First-principles data

gas-phase electron-impact dissociative ionization e + SiCl₂(OSiH₃) → SiCl₂⁺ + SiH₃O + 2e by r2SCAN-D4//ωB97X-D3(BJ) (remark: not checked against measurements) -> minimum energy thermochemically required for the reaction at 0 K 13.22 eV
the reaction CH3NH* → CH3* + NH* on Ni(111) by rev-vdW-DF2 (remark: not checked against measurements) -> ΔrE for separately adsorbed species -0.45 eV
aqueous cleavage of the Si-O bond of Si(OH)3-OH by water (helped by H3PO4), extra explicit waters: 3, etchant: 1 M, mechanism: associative by PBE0-D3(BJ)/SMD//B3LYP-D4 (remark: this method missed its lab check; in ωB97M-V/SMD it lies below a neighboring minimum, so is no barrier from that side) -> G(TS1) − ΣG(isolated reactants) at 25 °C (Si–O bond formation and 2 H transfers) 72.7 kJ/mol, relative free energy of the second transition structure (H transfer) at 25 °C, with the sum of the isolated reactants set to zero 70.6 kJ/mol, Gibbs free energy of TS3 (Si-O bond cleavage) relative to the separated reactants at 25 °C 66.9 kJ/mol
MoOCl adsorbed on Si-terminated tetragonal MoSi2(112) by RPBE//rev-vdW-DF2 (remark: the same calculation in rev-vdW-DF2 missed its lab check on binding energies) -> Gibbs adsorption energy within the harmonic approximation at 200 °C and 10 Pa -3.09 eV, Gibbs adsorption energy within the harmonic approximation at 300 °C and 10 Pa -2.79 eV, Gibbs adsorption energy within the harmonic approximation at 400 °C and 10 Pa -2.50 eV
OH-terminated amorphous Al₂O₃ (7.2 OH nm⁻²), reaction [C6H6N]* + MoOCl4 → Cl* + [C6H6N]MoOCl3 at a full inhibitor layer of aniline (bound by aniline + OH* → C6H6N* + H2O; 4.5 per nm²), 1.11 nm² supercell by r2SCAN+rVV10 (remark: not checked against measurements; in the adsorbed product the ligand only bridges to the surface; one patch of a glass that a learned potential made; the slab has a lower form) -> E(adsorbed products) − E(separated reactants) 2.25 eV
clean TiN(100), W atom (bonded to 6 F, and to N of the surface) of intact adsorbed WF6, adsorption density 0.86 nm⁻² by r2SCAN+rVV10 -> shortest W–F bond 1.89 angstrom, distance from W to its farthest bonded F neighbor 2.07 angstrom, W–N bond length to the surface 2.06 angstrom, height relative to the topmost heavy atom of the surface before adsorption 2.1 angstrom
amorphous In-Ga-Zn-O (In:Ga:Zn = 1:4:1), In atom (neighbours O at 2.06, 2.07, 2.10 and 2.13 Å; nearest metal Ga at 3.27 Å; 4.16 Å from the defect) at an O vacancy (charge +1; the missing O was bonded to 1 In, 1 Ga and 1 Zn; nearest metals In at 2.0 Å, Ga at 2.1 Å, Zn at 2.2 Å, Ga at 3.3 Å and Ga at 3.7 Å) by HSE06 on r2SCAN geometries (remark: not checked against measurements; a learned potential made the glass; this method's Ga and In couplings were 30 to 70% too small in two measured radicals; the isotropic part lacks core polarization; this form is never the stable one in HSE06) -> ¹¹⁵In isotropic hyperfine coupling constant 26.4 MHz, principal ¹¹⁵In hyperfine coupling constant of least magnitude 26.0 MHz, ¹¹⁵In A-tensor principal value (middle by absolute value) 26.1 MHz, ¹¹⁵In hyperfine interaction along the principal axis of strongest coupling 27.1 MHz
otherwise clean Si(001)-2×1, reaction GeH3* → GeH2* + H* (decomposition of an adsorbed fragment; the group's H moves to a surface Si atom that is three or more bonds from its site, and its Ge atom bonds to a surface Si atom that is two bonds from its site) at the two atoms of one dimer (Si-GeH3 and Si-H), 2.36 nm² cell by transition-state theory on r2SCAN+rVV10 (remark: this method missed its lab check on barriers; a lower path may exist; its electronic state is in doubt; the path was followed in a higher electronic state) -> log k (base 10, s⁻¹), 400 °C 7.7, log k (base 10, s⁻¹), 600 °C 8.8, log k (base 10, s⁻¹), 800 °C 9.6, log k (base 10, s⁻¹), 1000 °C 10.1
aqueous oxidation of the Si-H bond of Si(OSiH3)3-H (a cluster model of silicon's native oxide) by HO2⁻, 3 extra explicit H2O, [etchant] = 1 M, multistep oxidation pathway by DLPNO-CCSD(T)/CBS//B3LYP-D4 plus ωB97M-V/SMD solvation (remark: this method missed its lab check) -> Δ‡G at 25 °C (greatest increase from the reactants or any preceding local minimum) 53.5 kJ/mol, decadic logarithm of the Eyring–Polanyi rate per bond in s⁻¹ at 25 °C with etchant at 1 mol dm⁻³ 3.4
B-doped rutile TiO₂ with 2 B replacing Ti and 1 O vacancy per 12 formula units, stress-free P1 cell, most stable atomic arrangement found, axes from the ideal rutile unit cell (a ≤ b) by r2SCAN+rVV10 (remark: not checked against measurements; the rutile cell is partly reconstructed; the rutile cell can't hold a distortion that may lower it; undoped rutile TiO2 comes out much too soft; includes local shifts around the defects) -> average Ti polar off-centering along a 0.054 angstrom, b component of the average Ti polar displacement 0.035 angstrom, average Ti polar off-centering along c 0.039 angstrom
reaction [Zr(OH)₅(H₂O)]⁻(aq) ⇌ [Zr(OH)₆]²⁻(aq) + H⁺(aq) by ωB97M-V/SMD//B3LYP-D4 with 12 explicit outer waters (remark: this method missed its lab check; the method's mean absolute error on like measurements is 1.6 log units) -> pK_a at 25 °C 10.2, standard reaction Gibbs energy at 25 °C 58.5 kJ/mol
slab model of the monoclinic Hf₀.₅Zr₀.₅O₂ (1̄01) surface (P21/c, free-standing, 8 cation layers), Hf and Zr planes interleaved one by one, 1×2 periodic cell, both faces bare by one-shot HSE06 on r2SCAN+rVV10 orbitals and geometries (remark: not checked against measurements; the k-mesh can miss a band edge) -> IP (average of both sides) 7.49 eV, mean electron affinity of the two faces 1.68 eV, computed energy band gap (counting any surface states) 5.81 eV
methylated amorphous SiO2 (a model of SiOCH), with 2.8 Si-CH3 and 1.4 OH per nm², ethanethiol adsorbed, 1.45 nm² cell by optB88-vdW//r2SCAN+rVV10 (remark: not checked against measurements; one patch of a glass that a learned potential made; the slab may have a lower form) -> molecular adsorption energy (negative if bound) -0.78 eV
Si₃N₄(0001) (β phase, NH₂: 6.0 nm⁻², NH: 6.0 nm⁻²), N atom (in C4H14N3Zr; bonded to 2 C and Zr; one of 2 alike) of the adsorbed product of the step N-Zr(NMe2)3* + NH3 → N-Zr(NH2)(NMe2)2* + HNMe2 (earlier: Zr(NMe2)4 binds at N-H and loses NMe2 as HNMe2), adsorption density 0.67 nm⁻² by PBEsol ΔSCF on r2SCAN+rVV10 geometries (remark: its lab check passed, but had no case like this; the product may have lower forms) -> N 1s core ionization energy (relative to the vacuum level of the surface with no adsorbate, calibrated using one experimental peak) 401.36 eV, N 1s chemical shift referenced to the substrate's own N 1s line 0.80 eV
B-Ta₂O₅, O-site F (F_O), 8f site, 2-fold Ta coordination, ⟨d⟩ = 1.92 Å by r2SCAN with HSE06 band edges + a polaron self-interaction correction (remark: this method missed its lab check on levels) -> ZPL (h⁺ capture at q = 0) 4.27 eV, relaxation energy for hole capture in charge state 0 0.61 eV, mean phonon energy ħω for hole capture at q = 0 85 meV, lower limit of the Huang-Rhys parameter for hole capture at q = 0 7.1, crossing-point barrier for nonradiative multiphonon hole capture by the center in charge state 0 5.50 eV, 300 K emission peak width (FWHM) for capture of a VBM hole by the 0 charge state 0.56 eV
rutile SnO2 (P42/mnm), N on O's site next to a vacancy of O, charge +2, spin 1/2, about C2v symmetry, nucleus: O with 3 Sn at 2.02 to 2.09 Å, 4.05 Å from the atom with the most spin, mean of 2 alike by HSE -> ¹⁷O principal hyperfine coupling constant (smallest in magnitude) -0.25 MHz, intermediate-magnitude principal value of the ¹⁷O hyperfine tensor -0.68 MHz, largest-magnitude principal value of the ¹⁷O hyperfine tensor -0.78 MHz, core correction A1c to the ¹⁷O Fermi-contact hyperfine coupling 0.12 MHz
aluminum substituting for a threefold-coordinated silicon atom bonded to three nitrogen atoms close to the interface of SiO₂ on Si₃N₄, depth in a-Si₃N₄ = 2.0 Å, relative to interface 1 by HISS (remark: one site in one model; a metastable level in HSE06; the glass itself may hold the carrier; includes a wider rearrangement of the stack; the same calculation in HSE06 missed its lab check) -> thermodynamic charge-state transition energy (+1/0) measured from the valence band top of amorphous Si₃N₄ 0.68 eV
the aqueous oxidation of the Ge-Ge bond of Ge(GeH3)3-GeH3 (a cluster model of germanium) by H2O2, 3 further explicit waters, etchant at 1 mol/L, one-step oxidation by B3LYP-D4/C-PCM (remark: this method missed its lab check; B3LYP-D4 and ωB97M-V disagree, so the saddle may be misplaced; ωB97M-V's barriers for Ge and SiGe are far above those from measured etch rates) -> Gibbs free energy rise ΔG (25 °C, between the two barrier-defining points of ωB97M-V) 144.4 kJ/mol
OH-terminated amorphous HfO₂ (6.7 OH nm⁻²), reaction OH* + EtSH → SEt* + H2O (EtSH = ethanethiol), 1.19 nm² supercell by ωB97M-V//r2SCAN+rVV10 (remark: r2SCAN+rVV10 missed its lab check on barriers; an approximate top, which may be no true saddle; one patch of a glass that a learned potential made) -> activation barrier from the adsorbed state 0.61 eV, transition-state energy relative to the separated reactants -0.40 eV
the gas-phase reaction TaEt4 → TaEt3 + Et by PBE0-D3(BJ) (remark: a ground state's spin is unsure) -> enthalpy of bond dissociation at 298 K 277.9 kJ/mol, reaction entropy at 298 K and 1 bar 173 J/(mol K)
t-ZrO₂ (100) slab in vacuum (P42/nmc, 8 cation layers), indexing cell 3.6 Å × 3.6 Å × 5.2 Å, NH₃ uptake of 1 per 37 Å² per side by r2SCAN on r2SCAN+rVV10 geometries (remark: not checked against measurements; it may have no barrier to the lower form; sensitive to the arrangement of H; only metastable) -> absolute value of the vacuum-level discontinuity across the film 0.95 eV
amorphous In-Ga-Zn oxide (In:Ga:Zn = 3:1:2), O atom (bonded to 4 In; 3.21 Å from the defect) at interstitial H (charge +1; as a hydroxyl; nearest metals Ga at 2.4 Å, In at 2.6 Å, In at 2.6 Å, Zn at 2.7 Å and In at 2.8 Å) by r²SCAN (remark: such values missed their lab check; a learned potential made the glass) -> nuclear quadrupole coupling constant C_Q of ¹⁷O 1.61 MHz, quadrupolar asymmetry 0.89
reaction Ir(acac)(CO)2* → Ir(acac)(CO)* + CO* on Ir(111) precovered with 6.2 CH3 per nm², 1.61 nm² cell, acac: acetylacetonate by harmonic transition-state theory on RPBE//rev-vdW-DF2 (remark: may be too fast, as any rise to the separated fragments isn't counted; the reactant is unbound in this method, so this means little) -> log₁₀ of the forward rate constant kf (s⁻¹) at 200 °C 9.3, log₁₀ of the forward rate constant kf (s⁻¹) at 300 °C 10.0, log₁₀ of the forward rate constant kf (s⁻¹) at 400 °C 10.4
Y₂Rh₃Ge (R3̄m), cell and coordinates from the r²SCAN meta-GGA by GGA-PBEsol -> average Fermi velocity 4.98 ×10⁵ m/s